Simulation summary

compound  space group  system  functional  remark  result
5H-CaAlSi  -  -  vdW-DF2  -  density of states N(E) averaged over approximately EF ± 0.4 eV 0.320 states/eV per atom
Ti4CuSi4  C2/m  neutral Si vacancy (9-fold site), 27-atom cell  HSEsol  -  density of states N(E) averaged over approximately EF ± 0.4 eV 0.446 states/eV per atom
Y3PtAl3Ge2  P-62m  neutral Ge-on-Al antisite, 27-atom cell  r2SCAN  -  density of states N(E) averaged over approximately EF ± 0.4 eV 0.370 states/eV per atom
tetragonal LaScHfPt₂  I-4m2  -  r2SCAN+SOC  -  density of states N(E) averaged over approximately EF ± 0.4 eV 0.824 states/eV per atom
hexagonal Y₁₀Ga₃As₃  P-62m  Y-site Hf (HfY) (8-fold site), 10% Hf substitution  PBEsol  -  density of states N(E) averaged over approximately EF ± 0.4 eV 0.803 states/eV per atom
monoclinic Mn₂CoPtNi₈  P2/m  Ni-site Al (AlNi) (site 2 of 5), 12.5% Al substitution  AM05  -  density of states N(E) averaged over approximately EF ± 0.4 eV 1.247 states/eV per atom; spin polarisation in the vicinity of the Fermi level -12.68 %; total spin magnetic moment of the cell 10.89 μ_B; largest atomic spin magnetic moment 3.158 μ_B
monoclinic BaAu₁₂  C2/m  Au-site Cd (CdAu) (site 2 of 3), 1 of 24 replaced  r2SCAN  -  density of states N(E) averaged over approximately EF ± 0.4 eV 0.242 states/eV per atom
Sc9HfAl2  P4/mmm  neutral Sc-on-Al antisite, 24-atom cell  r2SCAN  -  density of states N(E) averaged over approximately EF ± 0.4 eV 1.280 states/eV per atom
tetragonal La₁₂Y₃In  P4/mmm  neutral La-on-Y antisite (LaY) (site 1 of 2), 32-atom supercell  HSE06  -  density of states N(E) averaged over approximately EF ± 0.4 eV 1.171 states/eV per atom
trigonal Ni₃Au₃InSn₅  P3m1  neutral vacancy on the Au sublattice (VAu) (site 2 of 3), 36-atom supercell  HISS  -  density of states N(E) averaged over approximately EF ± 0.4 eV 0.345 states/eV per atom
tetragonal EuCuGa₃  I4mm  Ga-site Pb (PbGa) (5-fold site), 1 of 15 replaced  r2SCAN  not the ground state  density of states N(E) averaged over approximately EF ± 0.4 eV 1.246 states/eV per atom; spin polarisation in the vicinity of the Fermi level 74.06 %; total spin magnetic moment of the cell 34.46 μ_B; largest atomic spin magnetic moment 6.812 μ_B
α-TiCr₂  -  Cr-site Y (YCr), 1 of 16 replaced  optB88-vdW  -  density of states N(E) averaged over approximately EF ± 0.4 eV 0.909 states/eV per atom
monoclinic Y₆As₅S  C2/m  Y-site Sc (ScY) (site 2 of 2), 1 of 18 replaced  WC  -  density of states N(E) averaged over approximately EF ± 0.4 eV 0.184 states/eV per atom
orthorhombic Co₅Ag₃  Cmmm  -  HISS  -  density of states N(E) averaged over approximately EF ± 0.4 eV 0.159 states/eV per atom; spin polarisation in the vicinity of the Fermi level 27.51 %; largest atomic spin magnetic moment 1.994 μ_B
C15 NbCo2  Fd-3m  Ca substituting for Nb, 1 in 8  HSE06  -  density of states N(E) averaged over approximately EF ± 0.4 eV 0.867 states/eV per atom
rock-salt ZrC  -  -  optB88-vdW  -  density of states N(E) averaged over approximately EF ± 0.4 eV 0.157 states/eV per atom
tetragonal PtAu  P4/nmm  -  HSE06  -  density of states N(E) averaged over approximately EF ± 0.4 eV 0.546 states/eV per atom
tetragonal Ru₂Al₃  I4/mmm  Al-site Cu (CuAl) (next to 6 Al and 8 Ru), 1 of 15 replaced  HSE06  -  density of states N(E) averaged over approximately EF ± 0.4 eV 0.219 states/eV per atom
monoclinic Ta₇Se₁₂  C2/m  Se-site Br (BrSe) (site 2 of 4), 1 of 24 replaced  rVV10  -  density of states N(E) averaged over approximately EF ± 0.4 eV 0.516 states/eV per atom
tetragonal Sc₂In₃  P4/m  neutral vacancy on the In sublattice (VIn) (next to 4 In and 8 Sc), 30-atom supercell  HSE06  -  density of states N(E) averaged over approximately EF ± 0.4 eV 0.565 states/eV per atom
orthorhombic Mo₅WAl₈  Amm2  -  MS-PBEl  -  density of states N(E) averaged over approximately EF ± 0.4 eV 0.676 states/eV per atom
trigonal Ti₈Al₂CN₅  P-3m1  -  SCAN+rVV10  -  density of states N(E) averaged over approximately EF ± 0.4 eV 0.317 states/eV per atom
tetragonal Sc₈GeAs₅  I-4  neutral vacancy on the Sc sublattice (VSc) (site 2 of 2), 28-atom supercell  r2SCAN  -  density of states N(E) averaged over approximately EF ± 0.4 eV 0.748 states/eV per atom
Ti₂GaC MAX phase  P6₃/mmc  -  r2SCAN+D3(BJ)  -  density of states N(E) averaged over approximately EF ± 0.4 eV 0.353 states/eV per atom
tetragonal HfTaGe  I4/mmm  Ge-site Si (SiGe), 1 of 10 replaced  r2SCAN+rVV10  -  density of states N(E) averaged over approximately EF ± 0.4 eV 0.413 states/eV per atom
tetragonal Ta₄NbW₁₁  P-4m2  W-site Hf (HfW) (site 2 of 7), 9.09% Hf substitution  AM05  -  density of states N(E) averaged over approximately EF ± 0.4 eV 0.639 states/eV per atom
tetragonal Sc₃AuO  I4/mcm  neutral vacancy on the Au sublattice (VAu), 30-atom supercell  vdW-DF-cx  -  density of states N(E) averaged over approximately EF ± 0.4 eV 0.605 states/eV per atom
hexagonal EuCuSb  P6₃/mmc  -  PBEsol  -  density of states N(E) averaged over approximately EF ± 0.4 eV 2.427 states/eV per atom; spin polarisation in the vicinity of the Fermi level 95.72 %; largest atomic spin magnetic moment 6.840 μ_B
orthorhombic CoPdPt₃Ni₄  Fmm2  -  r2SCAN  -  density of states N(E) averaged over approximately EF ± 0.4 eV 0.985 states/eV per atom; spin polarisation in the vicinity of the Fermi level -60.81 %; largest atomic spin magnetic moment 2.175 μ_B; mixing enthalpy with respect to I4/mmm CoPt₄Ni₄ and I4/mmm CoPd₄Ni₄ -5.020 meV/atom
tetragonal La₃CuN₃  P4/mmm  neutral vacancy on the La sublattice (VLa) (6-fold site), 28-atom supercell  r2SCAN+SOC  -  density of states N(E) averaged over approximately EF ± 0.4 eV 0.159 states/eV per atom
HfCo2Ga  P63/mmc  W substituting for Hf, 12.5% W  PBEsol  -  density of states N(E) averaged over approximately EF ± 0.4 eV 1.083 states/eV per atom
monoclinic Y₄C₂Te  P2₁/m  Te-site P (PTe), 1 of 4 replaced  PBEsol  -  density of states N(E) averaged over approximately EF ± 0.4 eV 0.514 states/eV per atom